With PBE, we obtain for the (111) facet of CaF2-type CoSi₂ (12.4 Å slab) a surface energy of 1.47 J/m2.
Calculations on the (0001) facet of rhombohedral TaW₃ (R-3m) (5.6 Å slab) with PBE yield a surface energy of 3.44 J/m2.